formula & symmetry & system & functional & remark & result \\
\hline
Ge4Bi3InTe10 & #6 & V_Bi (q = 0) (site 3 of 3), 36-atom supercell & HSEsol & - & density of electronic states g(E) within roughly 0.4 eV on either side of the Fermi level 0.272 states/eV per atom \\
SrMgRh2Ge2 & #99 & Ga_Ge (site 1 of 2), 1-in-8 replacement & DFT-r2SCAN & - & density of electronic states g(E) within roughly 0.4 eV on either side of the Fermi level 0.375 states/eV per atom \\
3R-LaCuO2 & - & P_Cu, 1-in-8 replacement & DFT (LDA) & doubtful: it includes the strain energy of another functional's geometry & substitution energy E_sub -0.81 eV \\
SrAu2Ge2 & P4/nmm & (110) surface, 4.4 Å film & PET-OMat-S (machine-learned potential) & - & surface formation energy 0.61 J m⁻² \\